We ran r2SCAN+U on Mg2NiF6 in P42/mnm (at 300 K) and found that its lattice thermal conductivity within one 100 nm grain (a) is 9.5 W/(m K), its lattice thermal conductivity within one 100 nm grain (b) is 9.5 W/(m K) and its lattice thermal conductivity within one 100 nm grain (c) is 12 W/(m K).
When inverse spinel Fe2NiO4 in #74 (at 300 K) is calculated with r2SCAN+U, the lattice thermal conductivity within one 100 nm grain (a) is 13 W/(m K), the lattice thermal conductivity within one 100 nm grain (b) is 11 W/(m K) and the lattice thermal conductivity within one 100 nm grain (c) is 11 W/(m K).
We ran r2SCAN+rVV10 on IO2F in P212121 (at 300 K) and found that its lattice thermal conductivity within one 100 nm grain (a) is 1.3 W/(m K), its lattice thermal conductivity within one 100 nm grain (b) is 1.9 W/(m K) and its lattice thermal conductivity within one 100 nm grain (c) is 1.8 W/(m K).
We ran r²SCAN on orthorhombic Fe2ScSi2 in #57 (at 300 K) and found that its lattice thermal conductivity within one 100 nm grain (a) is 8.0 W/(m K), its lattice thermal conductivity within one 100 nm grain (b) is 9.0 W/(m K) and its lattice thermal conductivity within one 100 nm grain (c) is 14 W/(m K).
We ran r2SCAN+U on MnCrO3 in P-1 (at 300 K) and found that its lattice thermal conductivity within one 100 nm grain (a) is 13 W/(m K), its lattice thermal conductivity within one 100 nm grain (b) is 13 W/(m K) and its lattice thermal conductivity within one 100 nm grain (c) is 15 W/(m K).
We ran r2SCAN+U on MnFeSiO4 in Pnma (at 300 K) and found that its lattice thermal conductivity within one 100 nm grain (a) is 1.8 W/(m K), its lattice thermal conductivity within one 100 nm grain (b) is 4.0 W/(m K) and its lattice thermal conductivity within one 100 nm grain (c) is 3.3 W/(m K).
We ran r²SCAN on orthorhombic O3SeZn in #61 (at 600 K) and found that its lattice thermal conductivity within one 100 nm grain (a) is 1.6 W/(m K), its lattice thermal conductivity within one 100 nm grain (b) is 1.5 W/(m K) and its lattice thermal conductivity within one 100 nm grain (c) is 0.84 W/(m K).
When rhombohedral PtS2 in #166 (at 300 K) is calculated with r2SCAN+rVV10, the lattice thermal conductivity within one 100 nm grain (a) is 41 W/(m K), the lattice thermal conductivity within one 100 nm grain (b) is 41 W/(m K) and the lattice thermal conductivity within one 100 nm grain (c) is 0.73 W/(m K).
We ran r²SCAN on monoclinic Au3P7Sn in #11 (at 600 K) and found that its lattice thermal conductivity within one 100 nm grain (a) is 0.55 W/(m K), its lattice thermal conductivity within one 100 nm grain (b) is 0.64 W/(m K) and its lattice thermal conductivity within one 100 nm grain (c) is 0.56 W/(m K).
When monoclinic Ba2O7Si2Zn in #15 (at 600 K) is calculated with r²SCAN, the lattice thermal conductivity within one 100 nm grain (a) is 1.8 W/(m K), the lattice thermal conductivity within one 100 nm grain (b) is 1.2 W/(m K) and the lattice thermal conductivity within one 100 nm grain (c) is 1.8 W/(m K).
We ran r2SCAN+rVV10 on tetragonal AgGaGeSe4 in #82 (at 300 K) and found that its lattice thermal conductivity within one 100 nm grain (a) is 1.4 W/(m K), its lattice thermal conductivity within one 100 nm grain (b) is 1.4 W/(m K) and its lattice thermal conductivity within one 100 nm grain (c) is 1.5 W/(m K).
When NaBO2 in R-3c (at 300 K) is calculated with r²SCAN, the lattice thermal conductivity within one 100 nm grain (a) is 1.3 W/(m K), the lattice thermal conductivity within one 100 nm grain (b) is 1.3 W/(m K) and the lattice thermal conductivity within one 100 nm grain (c) is 1.0 W/(m K).
We ran r²SCAN on monoclinic AgLa2OP2 in #12 (at 600 K) and found that its lattice thermal conductivity within one 100 nm grain (a) is 0.77 W/(m K), its lattice thermal conductivity within one 100 nm grain (b) is 1.9 W/(m K) and its lattice thermal conductivity within one 100 nm grain (c) is 0.96 W/(m K).
We ran r²SCAN on CaIr2P2 in P3221 (at 600 K) and found that its lattice thermal conductivity within one 100 nm grain (a) is 1.4 W/(m K), its lattice thermal conductivity within one 100 nm grain (b) is 1.4 W/(m K) and its lattice thermal conductivity within one 100 nm grain (c) is 2.5 W/(m K).
When tetragonal BeCd4Se5 in #82 (at 300 K) is calculated with r2SCAN+rVV10, the lattice thermal conductivity within one 100 nm grain (a) is 1.8 W/(m K), the lattice thermal conductivity within one 100 nm grain (b) is 1.8 W/(m K) and the lattice thermal conductivity within one 100 nm grain (c) is 1.6 W/(m K).
When trigonal BiO6SbSn in #163 (at 600 K) is calculated with r²SCAN, the lattice thermal conductivity within one 100 nm grain (a) is 2.8 W/(m K), the lattice thermal conductivity within one 100 nm grain (b) is 2.8 W/(m K) and the lattice thermal conductivity within one 100 nm grain (c) is 2.3 W/(m K).